DFT results

1. amorphous Al2SiO5 with one added Al atom, charge: 0, configurational average over supercells: DFT (r2SCAN) (remark: a learned potential made the glass; charge or spin leaves the guest in some cells) Bader charge of Al (at the start of migration) 2.35 e, strain energy of the glass (at the start of migration) 10.31 eV